a-InGaZnO (In:Ga:Zn = 3:1:1), O atom (bonded to 3 In and 1 Zn at 1.99 to 2.33 Å), defect-free, quenched sample 3
functional: HSE06 on r²SCAN geometries
remark: such values missed their lab check; a learned potential made the glass
¹⁷O C_Q: -3.24 MHz

a-Si3N4 slab terminated by NH2 (4.3 nm⁻²) and NH (4.3 nm⁻²), reaction Ru(tmm)(CO)3 → Ru(tmm)(CO)2* + CO (Ru(tmm)(CO)3 = tricarbonyl(trimethylenemethane)ruthenium) at a full inhibitor layer of dichlorodimethylsilane (bound by SiMe2Cl2 + H* → SiC2H6Cl* + HCl; 2.6 per nm²), less one molecule per cell,, 1.16 nm² cell
functional: r²SCAN+rVV10
remark: not checked against measurements; an unconfirmed saddle; its edge-sharing tetrahedra may be unusually reactive; one patch of a glass that a learned potential made; the slab has a lower form
ETS relative to the separated reactants: 1.27 eV
ETS − EIS, with the adsorbed state as initial state (IS): 1.87 eV
change in transition-state energy on inhibition, inhibited minus uninhibited, most favourable site on each surface: 0.35 eV

gas-phase reaction BiCl2(NiPr2) → BiCl2 + NiPr2
functional: a collision-limit estimate on r²SCAN-D4//PBE0-D3(BJ)
remark: not checked against measurements
log₁₀ of the upper-bound high-pressure-limit rate coefficient in s⁻¹ at 200 °C: 1.8
log₁₀ of the upper-bound high-pressure-limit rate coefficient in s⁻¹ at 300 °C: 4.9
log₁₀ of the upper-bound high-pressure-limit rate coefficient in s⁻¹ at 400 °C: 7.1

Ti(C2H5)(CH3)Cl2 adsorbed on Al-terminated Al3Ti(110)
functional: RPBE//rev-vdW-DF2
remark: the same calculation in rev-vdW-DF2 missed its lab check
formation energy w.r.t. Ti(s) + CH4(g) + HCl(g) + H2(g): -0.66 eV

interstitially incorporated Al in amorphous Al3O3N, charge +1, mean over cells
functional: r2SCAN
remark: not checked against measurements; a learned potential made the glass; charge or spin leaves the guest in some cells; a lower path may be missing
overall barrier to travel 10 Å from the most stable position: 2.97 eV

adlayer of chd on Ru/Si-terminated CsCl-type RuSi(110), 1.7 nm² cell, chd: 1,3-cyclohexadiene
functional: RPBE//rev-vdW-DF2
remark: not checked against measurements
mean energy of adsorption per adsorbed species at 0.6 nm⁻² (more negative = stronger binding, zero = unbound): -0.03 eV
mean energy of adsorption per adsorbed species at 1.2 nm⁻² (more negative = stronger binding, zero = unbound): 0.05 eV
mean energy of adsorption per adsorbed species at 1.8 nm⁻² (more negative = stronger binding, zero = unbound): 0.24 eV
mean energy of adsorption per adsorbed species at 2.4 nm⁻² (more negative = stronger binding, zero = unbound): 0.41 eV

gaseous SnCl3(NiPr2), name: trichloro(diisopropylamido)tin
functional: ωB97M-V//ωB97X-D3(BJ)
remark: not checked against measurements
vertical ionisation energy (VIE): 8.51 eV
vertical electron affinity EA_v: 0.42 eV
adiabatic EA: 1.90 eV
vertical detachment energy (VDE) of the anion: 3.27 eV

aqueous oxidation of the Si-H bond of Si(OSiH3)3-H (a cluster model of silicon's native oxide) by peracetic acid, 3 further explicit waters, etchant at 1 mol/L, multistep oxidation
functional: LC-ωPBE-D3(BJ)/SMD//B3LYP-D4
remark: this method missed its lab check; in ωB97M-V/SMD it lies below a neighboring minimum, so is no barrier from that side
Gibbs free energy of the first transition state (Si-O bond formation and H transfer) relative to the separated reactants at 25 °C: 72.0 kJ/mol

P42/nmc tetragonal HfO2, Y on 12.5% of cation sites, compensating O vacancies on 3.12% of O sites, stress-free, one quasi-random Hf28Y4O62 cell
functional: LDA
remark: the same calculation in r2SCAN+rVV10 missed its lab check; the tetragonal cell is distorted, and is tetragonal only on average; the cell is held, and may deform if free
mean static k value at fixed strain: 31.5
lowest principal static dielectric constant at constant strain: 29.1
intermediate principal static dielectric constant at constant strain: 31.0
largest principal low-frequency dielectric constant, clamped (fixed strain): 34.5

methylated a-SiO2 representing SiOCH, with surface densities of 2.8 nm⁻² for Si-CH3 and 1.4 nm⁻² for OH, reaction C-H* + RuO4 → C-(RuO4·H)* at a full inhibitor layer of butyl(dimethylamino)dimethylsilane (bound by SiMe2(nBu)(NMe2) + H* → SiC6H15* + C2H7N; 0.7 per nm²), 1.45 nm² cell, gas at 10 Pa
functional: transition-state theory on r²SCAN+rVV10
remark: not checked against measurements; one patch of a glass that a learned potential made; the slab may have a lower form; with estimated vibrations
log₁₀ of the Arrhenius prefactor for the surface reaction starting from the adsorbed state, in s⁻¹, at 250 °C: 11.8
log10 k_fwd (k_fwd in s⁻¹, adsorbed reactant) at 250 °C: -0.4

MoI4 adsorbed on tetragonal MoSi2(110) with mixed Mo/Si termination
functional: rev-vdW-DF2
nearest surface Si distance from adsorbate Mo: 2.50 Å
shortest Mo_ads–Mo_surf distance: 3.15 Å
nearest surface Mo distance from adsorbate I: 2.84 Å
nearest surface Si distance from adsorbate I: 3.07 Å
d_max(Mo-I) within the adsorbate: 2.88 Å

polar orthorhombic (Pca21) ZrO2 with Zn on 3.12% of the cation sites and W on 3.12% of the cation sites, stress-free, one quasi-random Zr30ZnWO64 cell
functional: HSE06
remark: not checked against measurements
theoretical VBM–CBM gap (counting any defect levels): 4.08 eV

glassy Ga2O3, O atom (bonded to 3 Ga; 2.43 Å from the defect) at interstitial H (charge -1; as H on metal; nearest metals Ga at 1.7 Å, Ga at 1.8 Å, Ga at 2.6 Å, Ga at 3.2 Å and Ga at 3.4 Å)
functional: r2SCAN
remark: not checked against measurements; a learned potential made the glass; usually not the lowest form at this charge; without the cell's charged background, about 0.2 eV higher per unit of positive charge; with the core hole its sign may differ
O 1s binding energy shift without final-state effects, relative to the O average in the defect-free film: -0.36 eV
O 1s binding energy shift in the initial-state approximation, relative to the same atom without the defect: -0.33 eV

gas-phase reaction TaF3Cl2 → TaF3Cl + Cl
functional: PBE0-D3(BJ)
BDE at 298 K: 401.4 kJ/mol
ΔrS(298 K, 1 bar): 148 J/(mol K)

perovskite SrZrO3, (001) film at -3% biaxial strain, space group P21/m, pseudocubic axes a ≤ b, single domain at 0 K and fixed strain
functional: PBEsol
remark: not checked against measurements
smallest principal component of the static permittivity tensor: 26.1
second-largest principal static dielectric constant: 29.4
maximum principal static relative permittivity: 63.2

AlMe2Cl adsorbed on GaN(0001), with three Cl for every four top Ga atoms, coverage 0.95 per nm², intact
functional: ωB97M-V//r²SCAN+rVV10
remark: not checked against measurements; the slab has an unscreened polarization field; at best metastable, as a reacted form is lower in r2SCAN+rVV10; a bond of the surface opens
adsorption energy relative to ½ [AlMe2Cl]2: -0.12 eV

bare a-InGaZnO4, surface Zn atom (bonded to 4 O; 1.6 Å below the adsorbate-free surface's top heavy atom) beside reacted Ta(NMe2)5 (split into C8H24N4Ta (on Ga and O) and C2H6N (on Ga)), coverage 0.86 per nm²
functional: HSE06 ΔSCF on r²SCAN+rVV10 geometries
remark: its lab check passed, but had no case like this; one small patch, and a learned potential made the glass; its calibration, in a metal, may not carry over; other products may be lower
Zn 2p3/2 BE (vs. E_vac of the adsorbate-free surface, one-point calibration to experiment): 1027.18 eV

the reaction N2H4* + O* → NH2NH* + OH* on Ru(0001) precovered with 5.9 O per nm², 1.02 nm² cell
functional: harmonic transition-state theory on rev-vdW-DF2
remark: this method missed its lab check on clean surfaces' barriers; a lower minimum lies just before the saddle
log10 of the forward reaction rate per site in s⁻¹ at unit coverages and 200 °C: 10.6
log10 of the forward reaction rate per site in s⁻¹ at unit coverages and 300 °C: 10.9
log10 of the forward reaction rate per site in s⁻¹ at unit coverages and 400 °C: 11.0

a-InGaZnO (In:Ga:Zn = 3:1:2), O atom (bonded to 2 In and 2 Zn; to 1 In and 2 Zn without the defect; 2.97 Å from the defect) at an O vacancy (charge 0; the missing O was bonded to 1 In, 1 Ga and 2 Zn; nearest metals Ga at 1.7 Å, Zn at 1.8 Å, Zn at 1.9 Å, In at 2.6 Å and Ga at 3.3 Å)
functional: HSE06 on r²SCAN geometries
remark: such values missed their lab check; a learned potential made the glass; the sign means little, as η is near 1
¹⁷O C_Q: 4.05 MHz

amorphous Al2O3 with 7.2 F per nm², etch step *AlF + HCl(g) → *AlF-Cl + H (on 1 O) (HCl splitting its H-Cl bond), at a site with one Al that starts bonded to F at 1.78, O at 1.80, O at 1.88, O at 1.88 and O at 1.88 Å, 1.11 nm² cell
functional: r²SCAN+rVV10
remark: one patch of a glass that a learned potential made; one site of one small amorphous model; the surface is metastable, as it has a lower form
zero-point contribution to the activation barrier measured from the adsorbed reactant: -0.06 eV
ZPE correction to ETS (referenced to the separated reactants): 0.00 eV
zero-point vibrational energy (ZPVE) correction to the pre-reaction adsorption energy: 0.06 eV

hexagonal PtPb, r2SCAN structure
functional: r2SCAN
specific Sharvin conductance, (0001) plane: 0.588 ×10¹⁵ S/m²
specific Sharvin conductance, (10-10) plane: 0.818 ×10¹⁵ S/m²
specific Sharvin conductance, (11-20) plane: 0.812 ×10¹⁵ S/m²
specific Sharvin conductance, (10-11) plane: 0.739 ×10¹⁵ S/m²

pre-reaction complex of the gas-phase reaction Al(CH3)3 + Si(OH)(OSiH3)3 → Al(CH3)2(OH) + Si(CH3)(OSiH3)3, singlet; second reactant: a molecular model of a lone silanol; surface modeled: silica
functional: ωB97X-D3(BJ)
separation of the silicon and carbon atoms between which the reaction forms a bond: 3.54 Å
Mayer bond order of the new Si–C bond made by the reaction: 0.04

*CH3NH2 → *CH2NH2 + *H over W(110)
functional: harmonic transition-state theory on RPBE//rev-vdW-DF2
decadic logarithm of the forward rate coefficient in s⁻¹ at 200 °C: 4.1
decadic logarithm of the forward rate coefficient in s⁻¹ at 300 °C: 5.5
decadic logarithm of the forward rate coefficient in s⁻¹ at 400 °C: 6.5
log10 of the reverse reaction rate per site in s⁻¹ at unit coverages and 300 °C: 2.0
log10 of the reaction probability per incident gas molecule at 300 °C: -5.1

clean monoclinic HfO2(-111) surface, reaction Hf* + TiCl4(g) → [1 Ti in Hf's place]* + HfCl4(g) at a top Hf atom (originally bonded to 6 O), 1.31 nm² cell
functional: rev-vdW-DF2//r²SCAN+rVV10
remark: not checked against measurements
reaction energy of the conversion: 0.67 eV